Simulation summary

amorphous SiO2 with 4.1 OH groups/nm², Cl atom (bonded to Zr; one of 4 alike) of intact adsorbed ZrCl4, coverage 0.69 per nm² by r2SCAN ΔSCF on r2SCAN+rVV10 geometries (remark: not checked against measurements; one small patch, and a learned potential made the glass; the surface is metastable, as it has a lower form) => Cl 2p3/2 core-level shift with respect to Zr-bound Cl in gaseous ZrCl4 -1.91 eV, initial-state contribution to the Cl 2p3/2 core-level shift relative to Cl bonded to Zr in gas-phase ZrCl4 -1.16 eV, final-state effect on the Cl 2p3/2 core-electron binding energy shift from Cl bonded to Zr in gaseous ZrCl4 -0.75 eV